DFT results

PbIn2Li [P4/mmm, no. 123]
functional: r²SCAN
net spin moment: 0.0 Bohr magnetons per atom

TaCu3Te2Se2 [Cmm2, no. 35]
functional: HSE06
computed minimum direct band gap: 2.56 eV
ρ_calc: 6.37 g cm⁻³
energy above the convex hull of competing phases: 1 meV/atom

ZnB2Se4 [Pban, no. 50]
functional: Meep, on r2SCAN+rVV10 with the gap of HSE06
efficiency η of a metalens zone (λ = 532 nm): 54 %

NiAs2S4 [P21/c, no. 14]
functional: derived from the Bethe-Salpeter equation (on r2SCAN's bands) and from G0W0 with the Bethe-Salpeter equation (from r2SCAN)
ratio of the singlet–triplet gap ΔEST to the singlet exciton energy ES: 36 %

AlBaGe [P63/mmc, no. 194]
functional: PBEsol
Allen–Dynes logarithmic average frequency: 7.2 meV
clean-limit London penetration depth: 83 nm
intrinsic coherence length ξ0: 45 nm
Fermi-surface variation of the superconducting energy gap Δ: 32 %
electron–phonon coupling constant times mean square phonon energy: 139 meV²

RhTa5O14 [P2/c]
functional: r2SCAN+rVV10
G-modulus: 76 GPa
Young's modulus E: 197 GPa

Th4Ga3Pd11La2O10 [Cmce, no. 64]
functional: Meep, on r2SCAN
extinction ratio of the wire grid at 193 nm: 34.7 dB
wire-grid polarizer transmittance at 193 nm: 30 %

InY2NaS4 [R-3m, no. 166]
functional: r²SCAN
atomic volume: 24 Å3/atom

SnAgSbSe3 [P3m1, no. 156]
functional: HSE06
computed bandgap: 0.2 eV

ZrGa2MgN4 [P3m1, no. 156], temperature: 300
functional: Boltzmann equation in PET-MAD, on a structure that the potential relaxed and DFT didn't
off-diagonal fraction κOD/κL at 300 K (phonon Boltzmann transport, MLFF): 0.45 %
4ph share of the total scattering rate of heat-carrying phonons at 300 K (phonon BTE with an ML potential): 4.2 %
phonon mean free path at 50% cumulative lattice thermal conductivity at 300 K (BTE, machine-learning potential): 77.0 nm
κph(300 K) along a from Boltzmann transport with a machine-learned force field: 38.12 W/m-K
b-axis lattice thermal conductivity at 300 K (machine-learned interatomic potential, phonon BTE): 38.12 W/m-K
c-axis lattice thermal conductivity at 300 K from the Boltzmann transport equation with a machine-learned potential: 19.17 W/m-K

ordered Ba0.5Sr0.5F2 [P4/mmm, no. 123]
functional: r²SCAN
ρ_calc: 4.64 g cm⁻³
energy above the convex hull of competing phases: 16 meV/atom
cohesion energy: 5.42 eV atom⁻¹

Sn2Nb4TaZr [P-4m2, no. 115]
functional: r²SCAN
ΔEf: -0.2 eV atom⁻¹

V2MoH [I-4m2]
functional: r²SCAN
atomic volume: 11 Å3/atom

AlNiSi [Ima2, no. 46]
functional: r²SCAN
computed bandgap: 0.0 eV

Fe2Ni [Immm]
functional: r²SCAN
max. atomic moment: 2.97 μ_B
saturation magnetisation μ_0M_s: 2.19 T
spin polarization ratio at the Fermi energy (absolute value): 52 %
energy change from FM to the most stable non-FM ordering: 76 meV per magnetic atom

Ca2O2F2 [P21/m, no. 11]
functional: r2SCAN+rVV10
computed bandgap: 3.5 eV